| compound | symmetry | theory | bulk elastic modulus [GPa] |
|---|---|---|---|
| Sc4Au3Zn | P4/mmm | MACE-MPA-0 (machine-learned potential) | 79 |
| RbCuZnS2 | Cmme | PET-OMAD-S (machine-learned potential) | 25 |